DFT results

When P on Si's site next to a vacancy of N in β-Si3N4 (P63/m) (charge -1, spin 1/2, on the N site with 3 Si at a mean 1.74 Å, about C1 symmetry, nucleus: Si with 4 N at 1.73 to 1.74 Å, 5.03 Å from the atom with the most spin) is calculated with DD-PBE0 on HSE06 geometries (remark: this charge is never the stable one; the isotropic part lacks core polarization), the A_iso(²⁹Si) is -48.2 MHz and the ²⁹Si dipolar hyperfine coupling T (A∥ = a_iso + 2T) is -2.50 MHz.
We ran HSE on N on O's site in monoclinic HfO2 (P21/c) (on the O site with 3 Hf neighbours at a mean 2.08 Å, net spin 1 μB at charge 0 and 0 μB at charge -1, in a metastable form at charge -1) (remark: one charge is never the lowest (negative U)) and found that its mass-weighted structural difference ΔQ = (Σ mi ΔR_i²)^½ between charge states 0 and -1 is 2.81 amu^½ Å and its max. atomic displacement, 0/-1 is 0.13 Å.